Computed values

Calculations on lithium copper germanide (Li₅Cu₂Ge₂) (P3̄m1, no. 164) with r2SCAN yield an elastic shear modulus of 41 GPa and an elastic modulus (E) of 94 GPa.

Calculations on Nb2Pb2Te (P4/nmm) with r²SCAN+rVV10 yield an elastic shear modulus of 24 GPa and an elastic modulus (E) of 62 GPa.

Calculations on scandium titanium nitride (ScTi₂N₃) (I4/mmm, no. 139) with r2SCAN yield an elastic shear modulus of 190 GPa and an elastic modulus (E) of 459 GPa.

Calculations on LiH (P63/mmc) with r2SCAN yield an elastic shear modulus of 22 GPa and an elastic modulus (E) of 54 GPa. Measurements on LiH (Fm-3m) find a shear modulus of 35 GPa (polycrystal, 298 K, 7Li isotope, ultrasound) and a Young's modulus of 78.1 GPa (polycrystal, 298 K, 6Li isotope, ultrasound).

With r2SCAN, we obtain for Ga₂Zn₄As₃I₅ (Pmm2, no. 25) an elastic shear modulus of 19 GPa and an elastic modulus (E) of 47 GPa.

Calculations on La2LuV3O12 (C2/c) with r2SCAN yield an elastic shear modulus of 51 GPa and an elastic modulus (E) of 137 GPa.

Calculations on the Rb-Pd compound Rb₂Pd (Fm3̄m, no. 225) with r2SCAN yield an elastic shear modulus of 5 GPa and an elastic modulus (E) of 13 GPa.

With r²SCAN+rVV10, we obtain for the Cu-Hg-Zn compound CuHgZn (Imma, no. 74) an elastic shear modulus of 42 GPa and an elastic modulus (E) of 113 GPa.

With r2SCAN, we obtain for chromium uranium titanium oxide (CrUTiO₆) (P312, no. 149) an elastic shear modulus of 77 GPa and an elastic modulus (E) of 206 GPa.

With r2SCAN, we obtain for cesium tin antimonide (Cs₂SnSb₂) (Ibam, no. 72) an elastic shear modulus of 5 GPa and an elastic modulus (E) of 13 GPa.

Calculations on the Li-La-Pr-Ga compound Li₂La₂Pr₄Ga (I4/mmm, no. 139) with r2SCAN yield an elastic shear modulus of 15 GPa and an elastic modulus (E) of 38 GPa.

With r²SCAN+rVV10, we obtain for strontium tin antimonide (SrSn₂Sb₂) (R3̄m, no. 166) an elastic shear modulus of 29 GPa and an elastic modulus (E) of 70 GPa.

With r2SCAN, we obtain for Hf₂NaBO₂ (P3̄m1, no. 164) an elastic shear modulus of 79 GPa and an elastic modulus (E) of 196 GPa.

With r²SCAN+U+rVV10, we obtain for chromium vanadium oxide (Cr₃VO₆) (R32, no. 155) an elastic shear modulus of 100 GPa and an elastic modulus (E) of 262 GPa.

With r2SCAN, we obtain for Ti₃ON₃ (I4̄3m, no. 217) an elastic shear modulus of 126 GPa and an elastic modulus (E) of 305 GPa.

With r²SCAN+rVV10, we obtain for the Ca-Zn-Bi compound CaZnBi₂ (I4/mmm, no. 139) an elastic shear modulus of 20 GPa and an elastic modulus (E) of 52 GPa.

Calculations on Sc3Hf2TaB12 (P6/mmm) with r2SCAN yield an elastic shear modulus of 240 GPa and an elastic modulus (E) of 536 GPa.

With r²SCAN+rVV10, we obtain for LiNiGa2 (Fm-3m) an elastic shear modulus of 58 GPa and an elastic modulus (E) of 149 GPa.

With r2SCAN, we obtain for vanadium molybdenum nitride (V₃MoN₄) (Fmm2, no. 42) an elastic shear modulus of 270 GPa and an elastic modulus (E) of 648 GPa.

Calculations on sodium tin chloride (Na₃SnCl₇) (Cm, no. 8) with r²SCAN+rVV10 yield an elastic shear modulus of 4 GPa and an elastic modulus (E) of 11 GPa.

Calculations on copper titanium oxide (Cu₂TiO₃) (Pmmn, no. 59) with r²SCAN+U+rVV10 yield an elastic shear modulus of 26 GPa and an elastic modulus (E) of 69 GPa.

Calculations on the W-Mo-Re compound WMo₃Re₄ (Pmm2, no. 25) with r2SCAN yield an elastic shear modulus of 135 GPa and an elastic modulus (E) of 358 GPa.

With r²SCAN+rVV10, we obtain for Cu2HgSiTe3Se (Cm) an elastic shear modulus of 24 GPa and an elastic modulus (E) of 63 GPa.

With r²SCAN+rVV10, we obtain for MgAs2Te4 (R-3m) an elastic shear modulus of 21 GPa and an elastic modulus (E) of 53 GPa.